Calculated properties

Compound & Symmetry & System & Method & Magnetic moment of Cd (in the lowest state) [μB] & Relaxation volume (in the lowest state) [Å³] & Shortest Cd-Ti distance (in the lowest state) [Å] & Shortest Cd-Al distance (in the lowest state) [Å] \\
\hline
Ti2AlN & P63/mmc & Cd migration by the interstitial mechanism & r2SCAN meta-GGA & 0 & 17.2 & 2.84 & 2.93 \\